compound  space group  functional  ΔE_f [eV/atom]
tetragonal YNiHgSi2  I-4m2  DFT (PBEsol)  -0.49
monoclinic Sc2SnS4  C2/m  PET-OMat-S (machine-learned potential)  -1.47